According to r2SCAN+SOC, Hf substituting for Sn in L12 Ni3Sn (Pm-3m) (1 in 8) has a density of states within about 0.4 eV of the Fermi level of 0.739 states/eV per atom.
At the LAK level, Zr6Al2P (P-62m) shows a density of states within about 0.4 eV of the Fermi level of 0.810 states/eV per atom.
At the r2SCAN+D3(BJ) level, Ru substituting for Mo in ZrMo2N3 (P63/mcm) (1 in 12) shows a density of states within about 0.4 eV of the Fermi level of 0.456 states/eV per atom.
According to SOGGA11, neutral In on the Sn site in Ag3In4Sn (P3m1) (32-atom cell) (remark: doubtful) has a density of states within about 0.4 eV of the Fermi level of 0.361 states/eV per atom.